Computed values

compound & space group & case & functional & remark & result \\
\hline
Cs1 H1 Se1 & P2$_1$/m & - & PET-OMat-S+D3(BJ) (machine-learned potential) & - & volume per atom 32.7 Å³ per atom \\
Cu1 Sn1 Sr1 Zn2 & Imm2 & - & HSE & - & volume per atom 21.6 Å³ per atom \\
Al1 Ga2 In1 P1 Sb3 & Cm & - & rev-vdW-DF2 & - & density of states N(E) averaged over approximately E$_F$ ± 0.4 eV 0.090 states/eV per atom; mixing enthalpy with respect to R3m InGa$_3$PSb$_3$ and R3m InAl$_3$PSb$_3$ 2.492 meV/atom \\
Al4 Ca2 Ga3 Zn1 & P-4m2 & - & PET-OMAD-S (machine-learned potential) & without LO-TO splitting & maximum zone-center phonon frequency (no LO-TO splitting) 345 cm^-1 \\
Cu2 Ti1 & Fd-3m & - & GGA-PBEsol & without LO-TO splitting & maximum zone-center phonon frequency (no LO-TO splitting) 351 cm^-1 \\
Ge2 W1 & I4/mmm & ε_[100] = +1.5%, uniaxial & BEEF-vdW & - & volume per atom 15.6 Å³ per atom \\
Ge2 S10 Sn3 & P-3m1 & biaxial ε$_∥$ = -2.4%, (0001) plane & rVV10 & - & lowest optical-branch frequency at the BZ center (negative for an imaginary mode) 15.66 cm^-1 \\
MgCdSeTe & R3m & at 4 GPa & r²SCAN & - & volume per atom 28.4 Å³ per atom \\